Calculated properties

HSE06 gives interstitial H in Ba3MgTa2O9 (space group P-3m1) a (+1/−1) defect level above the top of the valence band of 4.21 eV and a (+1/−1) defect level below the bottom of the conduction band of 0.64 eV.